Compound, Symmetry, System, Method, Result
diyttrium tritelluride, R-3m, calcium incorporated on the yttrium sublattice (Ca_Y), HSE, charge-state transition level (0/-) referenced to the VBM 0.05 eV; charge-state transition level (0/-) under the CBM 1.46 eV
CoNi5, P4/mmm, "(103) surface, ending in CoNi5 over CoNi5", r²SCAN, average surface stress (f_xx + f_yy)/2 (positive in tension) 2.1 N/m